Q: What does rev-vdW-DF2 give for tBuCOOH adsorbed on bare RuO2(110) (coverage 0.85 × 10¹⁴ cm⁻², molecular state) (remark: the same calculation in r2SCAN+rVV10 missed its lab check; at best metastable, as a reacted form is lower in r2SCAN+rVV10)?
A: The binding energy to the surface (negative if bound) is -0.84 eV.

Q: What does r²SCAN+rVV10 give for EtCOOH adsorbed on dried amorphous SiO2, with strained, exposed Si and 1.4 free OH per nm² (coverage 0.69 × 10¹⁴ cm⁻², molecular state) (remark: this method missed its lab check; one small patch, and a learned potential made the glass; the surface is metastable, as it has a lower form; at best metastable, as a reacted form is lower in r2SCAN+rVV10)?
A: The binding energy to the surface (negative if bound) is -1.66 eV.